Simulation summary

GGA-PBEsol run on B2 CoAl (space group Pm-3m) (remark: without LO-TO splitting) finished: highest phonon wavenumber at q = 0 (without LO–TO splitting) = 341 cm-1
SevenNet-l3i5 (machine-learned potential) run on trigonal LiBTe2 (space group P3m1, #156) (remark: without LO-TO splitting) finished: highest phonon wavenumber at q = 0 (without LO–TO splitting) = 537 cm-1